DFT results

With DFT-PBEsol, we obtain for Ge(111) terminated with 2/3 Cl and 1/3 As under +3% strain an E$_{graft}$ of -0.298 eV per site. Calculations on Si(111) terminated with 2/3 H and 1/3 P under −2% strain with VASP (PBE) yield an E$_{graft}$ of -0.105 eV per site, an ionisation energy of 4.65 eV and an E$_{ea}$ of 4.29 eV. With DFT-PBEsol, we obtain for ⅓ Br + ⅓ CN + ⅓ I on Si(111) at −2% strain an E$_{graft}$ of -0.433 eV per site. Calculations on diamond (111) terminated with 2/3 H and 1/3 N with VASP (PBE) yield an E$_{graft}$ of 0.172 eV per site and an ionisation energy of 4.23 eV.